Sr/Nb-codoped ZrO2 in the antipolar Pbca phase, 6.25 cation% Sr and 12.5 cation% Nb, zero external stress, random alloy modelled by one Zr26Nb4Sr2O64 SQS / r²SCAN+rVV10 / Nb effective coordination number 6.3 / average bond length of Nb 2.041 Å / Zr effective coordination number 6.7 / average bond length of Zr 2.148 Å / Sr effective coordination number 6.8 / average bond length of Sr 2.396 Å
Ca/Nb-codoped ZrO2 in the antipolar Pbca phase, 6.25 cation% Ca and 12.5 cation% Nb, zero external stress, random alloy modelled by one Zr26Nb4Ca2O64 SQS / r²SCAN+rVV10 / Nb effective coordination number 6.4 / average bond length of Nb 2.044 Å / Zr effective coordination number 6.7 / average bond length of Zr 2.146 Å / Ca effective coordination number 6.7 / average bond length of Ca 2.301 Å